First-principles data

According to r2SCAN+rVV10, Ba2Cl2MnO2 (I4/mmm, #139) (same cell size and shape as Sr2MnO2Cl2) has an average nearest-neighbor distance of 2.435 angstrom and a Ba-site bond length averaged over the 4 nearest neighbours of 2.684 angstrom.
At the DFT (r2SCAN) level, ordered CuTe0.5S0.5 (Cmc21, #36) shows an incompressibility of 42 GPa.
At the GFN1-xTB (tight binding) level, ordered GaAs0.5P0.5 (Cm, #8) shows an enthalpy of mixing ΔH_mix from the P63mc end members GaAs and GaP of -19.55 meV atom⁻¹.
At the DFT (LDA) level, Be2STe3Zn2 (P-4m2, #115) shows a m_e* of 0.18 m_0.
At the DFT-PBEsol level, BiNa2Se3TeY (Pm, #6) shows an E_form of -1.14 eV per atom.
At the hybrid DFT (HSE06) level, AlHf2Si2 (Immm, #71) shows a frequency of the lowest Γ-point optical mode (negative values denote imaginary frequencies) of 95.86 1/cm.
According to PET-OMAD-S (machine-learned potential), bismuth oxyselenide (Bi2O2Se) (I4/mmm, #139) (10 GPa) has an elastic modulus C44 of 42.14 GPa, a ν_VRH of 0.288, a longitudinal acoustic velocity (polycrystalline average) of 4.504 km s⁻¹, a transverse sound velocity v_t of the polycrystalline aggregate of 2.457 km s⁻¹ and a Debye temperature from elastic constants of 320.2 K. As measured, Bi2O2Se (I4/mmm) at ambient pressure has a Poisson's ratio of 0.36, a longitudinal speed of sound of 3541 m/s and a transverse speed of sound of 1637 m/s.
At the HSEsol level, Au2CuPt3 (P-3m1, #164) ([1-100] axis strained uniaxially by -1.5%) shows a calculated E_gap of 0.00 eV.
According to DFT (r2SCAN), gadolinium orthogallate (GdGaO3) (R3c, #161) has a directionally averaged hole effective mass (harmonic mean) of 1.852 m_0, a Voigt–Reuss–Hill shear modulus of 79.87 GPa, a Hill-averaged Young's modulus of 204.3 GPa, a largest normal-mode wavenumber at the simulation cell's Brillouin-zone center of 722.1 1/cm, a maximum atom-resolved spin moment of 6.924 Bohr magnetons and a ν_VRH of 0.279.
According to DFT (r2SCAN), zinc blende magnesium monosulfide has a mean clamped-ion dielectric constant of 3.761, an isotropically averaged refractive index n(λ → ∞) of 1.939 and a Δn (n_e − n_o) of 0.000. As measured, MgS (halite type, Fm-3m) has a refractive index of 2.272 (at 589 nm). As measured, MgS (rock-salt, Fm-3m) has an electronic permittivity of 5.11.
At the mBEEF level, CN3TaTi3 (P4/mmm, #123) shows a volume per atom of 9.9 A^3/atom.
At the PET-MAD-S 1.6 (machine-learned potential) level, AlGaLu2N4 (C2/m, #12) shows an incompressibility of 207 GPa.
According to LAK, delta-titanium(III) nitride (+2.4% (111) biaxial strain) has a density of states within about 0.2 eV of the Fermi energy of 0.448 states/eV per atom, a mean carrier speed at the Fermi energy of 6.697 10⁵ m/s, an energy difference ΔE with respect to the unstrained lattice of 20.67 meV atom⁻¹ and a ⟨σ_∥⟩ (tension positive) of 12.93 GPa.
According to WC, NiIn2 (Fm-3m) (+2% biaxial strain in the (001) plane) has a volume per atom of 19.8 A^3/atom.
At the DFT-PBEsol level, AgAlZr2 (Pmm2, #25) shows a ρ of 6.922 g/cc, an average nearest-neighbor distance of 2.912 angstrom, an a-axis length of 3.021 angstrom, a unit-cell parameter b of 4.916 angstrom, a c of 5.125 angstrom and an Al-site bond length averaged over the 12 nearest neighbours of 2.989 angstrom.
At the HISS level, Pt6SiGe3 (C2/m) shows a volume per atom of 15.5 A^3/atom.
According to DFT (r2SCAN), CPbSi6 (P-42m, #111) has an E_form of 0.40 eV per atom.
According to GAM, AlCo5 (Amm2, #38) has a density of states within about 0.4 eV of the Fermi energy of 1.097 states/eV per atom, a spin polarisation in the vicinity of the Fermi level of -71.77 % and a maximum atom-resolved spin moment of 1.778 Bohr magnetons.
According to MACE-MPA-0 (machine-learned potential), CuHf5 (P4/mmm, #123) has a frequency of the lowest Γ-point optical mode (negative values denote imaginary frequencies) of 52.62 1/cm.
At the DFT (r2SCAN) level, Co3FePt2 (P2/m, #10) shows a volume per atom of 12.7 A^3/atom.
At the DFT (r2SCAN) level, Cu5Sn (C2/m, #12) shows an E_form of 0.05 eV per atom.
According to hybrid DFT (HSE06), HfO4Zn2 (C2/m, #12) (+1% (010) biaxial strain) has a frequency of the lowest Γ-point optical mode (negative values denote imaginary frequencies) of 87.71 1/cm.
According to hybrid DFT (HSE06), Cd3IrAu2 (P4/mmm) has a density of states within about 0.2 eV of the Fermi energy of 0.285 states/eV per atom.
According to DFT-PBEsol, ditin trioxide (Sn2O3) (R-3, #148) has a low-frequency dielectric constant of 9.9.